{"compound": "diamond cubic Si", "system": "pair made of a Mn interstitial and substitutional B, charge 0, spin 2, about Cs symmetry, nucleus: Si with 4 Si at 2.35 to 2.46 Å and 1 Mn at 2.46 Å, 2.46 Å from the atom with the most spin, mean of 2 alike", "method": "HSE06", "remark": "the isotropic part lacks core polarization", "smallest-magnitude principal value of the ²⁹Si hyperfine tensor [MHz]": 2.71, "middle principal silicon-29 HFC value by magnitude [MHz]": 5.09, "²⁹Si A-tensor eigenvalue of greatest magnitude [MHz]": 8.07}
{"compound": "zincblende SiC", "system": "carbon divacancy, 3C polytype, charge +1, spin 1/2, about Cs symmetry, nucleus: Si with 4 C at 1.88 to 1.90 Å, 3.06 Å from the atom with the most spin, mean of 2 alike", "method": "HSE06", "remark": "the isotropic part lacks core polarization", "smallest-magnitude principal value of the ²⁹Si hyperfine tensor [MHz]": -6.69, "middle principal silicon-29 HFC value by magnitude [MHz]": -6.85, "²⁹Si A-tensor eigenvalue of greatest magnitude [MHz]": -10.4}